| Compound | Space group | Case | Theory | Remark | Result |
|---|---|---|---|---|---|
| AgGaTeS | Cc | electrons | r2SCAN + SOC | - | absolute Seebeck coefficient S(T = 600 K) at doping level N = 1e+18 cm⁻³ -331 uV/K; absolute Seebeck coefficient S(T = 600 K) at doping level N = 1e+19 cm⁻³ -153 uV/K; absolute Seebeck coefficient S(T = 600 K) at doping level N = 1e+20 cm⁻³ -49 uV/K |
| YAs3O9 | Cc, #9 | holes | HSE06 + SOC | The holes are so heavy that they may hop rather than move in bands, which the calculation assumes | absolute Seebeck coefficient S(T = 600 K) at doping level N = 1e+18 cm⁻³ 766 uV/K; absolute Seebeck coefficient S(T = 600 K) at doping level N = 1e+19 cm⁻³ 568 uV/K; absolute Seebeck coefficient S(T = 600 K) at doping level N = 1e+20 cm⁻³ 369 uV/K; absolute Seebeck coefficient S(T = 600 K) at doping level N = 1e+21 cm⁻³ 170 uV/K |